amorphous InGaZnO4, Zn atom (bonded to 4 O at 1.96 to 2.08 Å), defect-free, melt-quenched sample 5 by r2SCAN meta-GGA (remark: such values missed their lab check; a learned potential made the glass) -> nuclear quadrupole coupling constant C_Q of ⁶⁷Zn -18.4 MHz, ηQ 0.83